DFT results

compound	system	method	remark	result
gaseous Mg(OEt)2	-	PBE0-D3(BJ)	-	Mg-O distance (centre to ligand) 1.758 Å; intrinsic atomic orbital charge on the central Mg 1.75 e; Bader charge on the central Mg 1.77 e
pristine rutile SnO2(110)	ligand transfer O* + SOCl2 → O-SOCl* + Cl*, which hands Cl to a top Sn atom (originally bonded to 5 O), surface area of 1.29 nm² per cell	ωB97M-V//r2SCAN+rVV10	not checked against measurements; a barrierless path may exist; a lower path may exist; sensitive to the slab's thickness	activation barrier (from the adsorbed state) 0.13 eV; transition-state energy (relative to the separated reactants) -0.89 eV; reverse barrier 2.36 eV